Simulation summary

crystal & symmetry & method & result \\
\hline
Ag$_{32}$O$_{15}$N$_{16}$TeS$_{8}$ & P1 & r²SCANh & net magnetic moment μ 0.00 Bohr magnetons per atom \\
NaTa$_{2}$N$_{3}$ & R3m & r²SCAN & mean atomic volume 11.5 A^3/atom \\
barium cyanate & R$\bar{3}$c & r²SCAN & net magnetic moment μ 0.00 Bohr magnetons per atom \\
Gd$_{6}$AcSc$_{7}$O$_{14}$ & R$\bar{3}$ & r²SCAN & net magnetic moment μ 0.00 Bohr magnetons per atom \\